DFT results

| Crystal | Symmetry | Method | Remark | Energy of mixing from HfPtZn and HfPtHg in the Cmcm structure [meV/atom] |
|---|---|---|---|---|
| triclinic Hf2Pt2ZnHg | No. 2 | r2SCAN+SOC | doubtful: it includes the strain energy of another functional's geometry | -19.01 |